NH3 adsorbed on Rh(211) precovered with 1.7 acac per nm², 1.78 nm² cell, acac: acetylacetonate by optB88-vdW//rev-vdW-DF2 (remark: the same calculation in rev-vdW-DF2 missed its lab check on clean surfaces; the clean surface's cell may differ in width) -> change in adsorption energy from the clean surface (positive if weaker) -0.17 eV